First-principles data

When AgPt5Fe4 in P4/mmm, #123 is calculated with DFT-r2SCAN, the states at Fermi level with spin-orbit coupling is 0.62 per eV per atom.
We ran DFT-r2SCAN on Au4Mg2YBa in R-3m, #166 and found that its states at Fermi level with spin-orbit coupling is 0.43 per eV per atom.
We ran DFT-r2SCAN on AlPt3Sc2 in R-3m, #166 and found that its states at Fermi level with spin-orbit coupling is 0.48 per eV per atom and its cohesive energy with spin-orbit coupling is 5.72 eV/atom.
When Ir2Rh3Cr4 in C2/m, #12 is calculated with DFT-r2SCAN, the states at Fermi level with spin-orbit coupling is 0.86 per eV per atom and the cohesive energy with spin-orbit coupling is 4.89 eV/atom.
We ran DFT-r2SCAN on PdNiTe3 in Pm, #6 and found that its states at Fermi level with spin-orbit coupling is 0.48 per eV per atom.
When Ga4AuMg5 in P4/mmm, #123 is calculated with DFT-r2SCAN, the states at Fermi level with spin-orbit coupling is 0.32 per eV per atom.
We ran DFT-r2SCAN on Pt9RhNb2 in P4/mmm, #123 and found that its states at Fermi level with spin-orbit coupling is 0.63 per eV per atom and its cohesive energy with spin-orbit coupling is 5.81 eV/atom.
We ran r2SCAN+rVV10 on BiAuPtBaSb in P21/m, #11 and found that its states at Fermi level with spin-orbit coupling is 0.29 per eV per atom.